Simulation summary

Crystal, Symmetry, Case, Functional, Remark, Result
KLiBr3, R-3c, -, DFT-PBE, -, electronic DOS in a window of about ±0.2 eV centered on the Fermi energy 1.107 states/eV per atom
SrPtAs, P6_3/mmc, -, DFT-PBE, -, electronic DOS in a window of about ±0.2 eV centered on the Fermi energy 0.646 states/eV per atom
WSiC2, P3m1, biaxially strained by -3% in the (0001) plane, DFT-PBE, -, electronic DOS in a window of about ±0.2 eV centered on the Fermi energy 0.423 states/eV per atom; strain energy per atom 32.61 meV per atom; average of the two in-plane principal stresses (tension taken as positive) -15.57 GPa
VWC2, P-6m2, -, DFT-PBE, -, electronic DOS in a window of about ±0.2 eV centered on the Fermi energy 0.526 states/eV per atom; average Fermi velocity 4.602 10⁵ m/s; polarization-averaged intraband plasma energy 5.479 eV; basal-plane Drude plasma energy ħω_p 4.204 eV; intraband plasma energy for polarisation parallel to the c axis 7.397 eV; orientationally averaged ρλ figure of merit 8.492 10⁻¹⁶ Ω m²
MnFeCu3Ni3, P-4m2, cell parameters taken from MnFePd3Ni3, DFT-PBEsol, -, electronic DOS in a window of about ±0.2 eV centered on the Fermi energy 0.954 states/eV per atom; spin polarisation near the Fermi level -64.25 %; maximum spin magnetic moment on a single atom 3.642 μB
PtPd4, R-3m, "ε_[0001] = +2%, uniaxial", rev-vdW-DF2, -, electronic DOS in a window of about ±0.2 eV centered on the Fermi energy 1.975 states/eV per atom
LiAsSe2, P4/mmm, -, PBE+D3, doubtful, electronic DOS in a window of about ±0.2 eV centered on the Fermi energy 0.197 states/eV per atom; average Fermi velocity 3.704 10⁵ m/s; relative energy vs. the C2/m polymorph 69.04 meV per atom
BaCaGa2Bi2, P2/m, -, DFT-PBE, -, electronic DOS in a window of about ±0.2 eV centered on the Fermi energy 0.351 states/eV per atom